Calculated properties

## hydroxyl-terminated α-Al<sub>2</sub>O<sub>3</sub>(0001) (15.3 μ-OH/nm²), band of the antisymmetric Hf-O stretch of O bonded to two Al and Hf (mixed with the skeletal bend at Al bonded to six O; one mode per cell) at the reacting site after the step O-H* + O-HfCl3* → (O)2HfCl2* + HCl (earlier: HfCl4 binds at O-H and loses Cl as HCl), 1.4 nm² cell
r²SCAN+rVV10 results
remark: such values missed their lab check in r2SCAN+rVV10; the product may have lower forms; less sure, as it couples to atoms that were held
harmonic vibrational frequency: 777 cm⁻¹
harmonic frequency with H replaced by D: 794 cm⁻¹

## gas-phase dissociative ionization e⁻ + tBuCHO → (CH3)2CCHO⁺ + CH3 + 2 e⁻, parent molecule: 2,2-dimethylpropanal
CCSD(T)//ωB97X-D3(BJ) results
thermochemical threshold at 0 K: 11.49 eV

## a shorted capacitor of tetragonal (P4mm) KNbO3 (001) between Ir-ended IrAl(001) electrodes, 17 cation planes thick, ending in KO, CsCl-type IrAl strained to fit the film, abrupt single-domain model
LDA on r²SCAN+rVV10 geometries results
remark: the same calculation in HSE06 missed its lab check; the electrode is strained by up to 6.1%; sensitive to the k-mesh; carriers spilled into the film in r2SCAN+rVV10, so barriers and fields reflect a pinned band edge, not the interface
electron Schottky barrier height with polarization pointing away from the interface: 0.33 eV
n-type SBH (polarization into the interface): -0.34 eV
hole barrier height for polarization directed away from the interface: 1.19 eV
hole injection barrier at the electrode to which the polarization points: 1.85 eV

## H loss from cyclo[C(CHCH<sub>3</sub>)CHCHCHCH]* to the surface, giving cyclo[C(CHCH<sub>2</sub>)CHCHCHCH]* + H*, on Rh(111)
optB88-vdW//rev-vdW-DF2 results
remark: not checked against measurements
ΔE<sub>rxn</sub> (species adsorbed separately): -0.04 eV

## 2H-molybdenum ditelluride (#194), arsenic incorporated on the molybdenum sublattice
r²SCAN+rVV10 results
remark: the spin is unsure
number of unpaired spins in charge state +1: 2
number of unpaired spins in charge state 0: 1
number of unpaired spins in charge state -1: 0.0
number of unpaired spins in charge state -2: 1
m<sub>loc</sub>(As), q = +1, PAW-sphere projection: 0.01 μ_B
m<sub>loc</sub>(As), q = 0, PAW-sphere projection: 0.00 μ_B

## gaseous CH3CH2CH2CH2NH
ωB97M-V//ωB97X-D3(BJ) results
remark: not checked against measurements
adiabatic ionization energy (rearranged cation): 5.12 eV

## oxidative addition reaction W(CO)<sub>5</sub> + Si<sub>2</sub>H<sub>6</sub> → W(SiH<sub>3</sub>)<sub>2</sub>(CO)<sub>5</sub> in the gas phase
r²SCAN-D4//ωB97X-D3(BJ) (ωB97X-V for some structures) results
remark: the same calculation in ωB97M-V missed its lab check on activation energies
ΔH‡(298 K) relative to separated reactants on the singlet surface: -19.4 kJ/mol

## benzaldehyde adsorbed on amorphous SiO2 with 2.1 OSiMe3 and 2.1 OH per nm², coverage 0.69 per nm², reacted: C8H9O (with CH3 from the surface, on Si)
ωB97M-V//r²SCAN+rVV10 results
remark: not checked against measurements; one small patch, and a learned potential made the glass; the surface is metastable, as it has a lower form; other products may be lower
reactive adsorption energy relative to the gas-phase molecule (negative = exothermic): -1.96 eV

## low-density amorphous structure of InGaZnO<sub>4</sub> at 5.24 grams per cubic centimetre, Zn atom (neighbours O at 1.92, 1.95 and 2.34 Å; H at 1.64 Å; nearest metal Zn at 2.64 Å; 1.64 Å from the defect) at interstitial H (charge -1; as H on metal; nearest metals Zn at 1.6 Å, Zn at 1.8 Å, Zn at 3.3 Å, Ga at 3.4 Å and Ga at 3.7 Å)
HSE06 on r²SCAN geometries results
remark: such values missed their lab check; a learned potential made the glass; usually not the lowest form at this charge
⁶⁷Zn C_Q: 38.9 MHz
asymmetry parameter of the nuclear quadrupole interaction: 0.31

## nickel monoaluminide (#221), free-standing 3.04 nm thick (110) film, 15 atomic layers, with 8.6 N atoms/nm² adsorbed in an ordered layer on the top face, 300 K, current along [1-10]
PBEsol on rescaled r²SCAN geometries results
remark: not checked against measurements
width-normalized ballistic conductance at ΔE<sub>F</sub> = -0.2 eV: 24.1 G₀/nm
width-normalized ballistic conductance at ΔE<sub>F</sub> = -0.1 eV: 24.3 G₀/nm
width-normalized ballistic conductance at ΔE<sub>F</sub> = +0.1 eV: 24.7 G₀/nm
width-normalized ballistic conductance at ΔE<sub>F</sub> = +0.2 eV: 24.6 G₀/nm

## Si<sub>0.5</sub>Ge<sub>0.5</sub>(100)-(2×1), one H per dimer atom, with 3.3 HCl nm⁻² adsorbed, reaction HCl(g) → HCl(surface, split or whole), 1.23 nm² cell
(RPA+rSE)@PBEsol//r²SCAN+rVV10 results
remark: r2SCAN+rVV10 missed its lab check on metals; a rebuilt layer, which a real surface needn't reach; one random arrangement of the alloy
mean reaction energy between zero coverage and this coverage: -0.88 eV

## SiI<sub>3</sub>N(C(CH<sub>3</sub>)(NCH<sub>3</sub>))(CH<sub>3</sub>)* → SiI<sub>2</sub>N(C(CH<sub>3</sub>)(NCH<sub>3</sub>))(CH<sub>3</sub>)* + I* on the Si-terminated IrSi(011) surface (b < a < c)
harmonic transition-state theory on optB88-vdW//rev-vdW-DF2 results
remark: the same calculation in rev-vdW-DF2 missed its lab check on barriers
base-10 logarithm of the per-site reverse rate constant in s⁻¹ at 300 °C and unit coverages: -8.6
log₁₀ of the surface reaction probability per collision from the gas phase at 300 °C: 0.0